Within PBEsol, the band of the bend of OH bonded to Hf and Si (one mode per cell) at the reacting site before the step O-HfCl3* + MeOH → O-HfCl2(OMe)* + HCl (earlier: HfCl4 binds at O-H and loses Cl as HCl) on SiO₂(101) (α-cristobalite, 4.9 single silanols/nm²) (1.6 nm² supercell) (remark: not checked against measurements) is found to have an infrared intensity (per cell, field normal to the surface) of 78 km/mol.
the gas-phase dissociative ionization e⁻ + Ti(NMe2)2 → Ti(NMe2) + NMe2⁺ (rearranged) + 2 e⁻ was studied in PBE0-D3(BJ)//ωB97X-D3(BJ) (remark: not checked against measurements; a ground state's spin is unsure), where its thermochemical threshold energy at 0 K equals 9.32 eV.
A Zn atom (neighbours O at 1.89, 1.98, 2.04 and 2.07 Å; nearest metal Ga at 2.70 Å; 3.66 Å from the defect) at an O vacancy (charge +2; the missing O was bonded to 2 In and 1 Ga; nearest metals In at 2.3 Å, In at 2.3 Å, Ga at 3.2 Å, Ga at 3.3 Å and Ga at 3.3 Å) in amorphous In-Ga-Zn oxide (In:Ga:Zn = 1:1:2) was studied in r2SCAN (remark: such values missed their lab check; a learned potential made the glass; includes a lasting rearrangement of the glass), where its quadrupole coupling C_Q of ⁶⁷Zn equals -24.8 MHz and its field-gradient asymmetry η equals 0.67.
An O atom (bonded to 4 In; to 3 In and 1 Zn without the defect; 2.44 Å from the defect) at an O vacancy with one H 2.3 Å away (charge -1; as H on metal; the missing O was bonded to 1 In and 3 Zn; the metals nearest to the vacant site are In at 1.5 Å, Zn at 1.7 Å, Zn at 1.9 Å, Zn at 2.4 Å and Zn at 3.4 Å) in amorphous In-Zn-O with In:Zn = 1:1 was studied in r2SCAN (remark: such values missed their lab check; a learned potential made the glass; it may ionize in a larger cell; metals trap two of the electrons, and in HSE06 such forms are almost never as stable as charge +1), where its quadrupole coupling C_Q of ¹⁷O equals 3.18 MHz and its field-gradient asymmetry η equals 0.24.